Simulation summary

compound & symmetry & system & method & remark & result \\
\hline
BSb (boron antimonide) & - & two-dimensional structure & PET-OMat-S (machine-learned potential) & - & lowest zone-center optical phonon frequency (negative if imaginary) 125.8 cm^-1 \\
rhombohedral Al3NO3 & R-3m & on the lattice of Ga3NO3 & PBE & - & calculated band gap 3.01 eV \\
tetragonal Ba2CuTeO6 & I4/mmm & +2% biaxial strain in the (110) plane & PBEsol & - & out-of-plane strain normal to (110) -1.939 % \\
Bi2FeAlO6 & R3 & +3% biaxial strain in the (0001) plane, other dimensions held & mBJ & not the ground state & largest local magnetic moment (spin contribution) 4.120 μB \\
cubic KTl2Bi & Fm-3m & - & LAK & - & DOS near EF (about ±0.2 eV) 0.086 states/eV per atom \\
CeLaFe2Si2 & P4mm & - & PBEsol & doubtful & DOS near EF (about ±0.2 eV) 0.799 states/eV per atom \\
orthorhombic In2AlN3 & Imm2 & -1.2% uniaxial strain along [001] & SevenNet-l3i5+D3(BJ) (machine-learned potential) & - & lowest zone-center optical phonon frequency (negative if imaginary) 108.1 cm^-1 \\
trigonal NbTi2W3N6 & P3m1 & - & RPBE & - & atomic volume 10.3 Å³/atom \\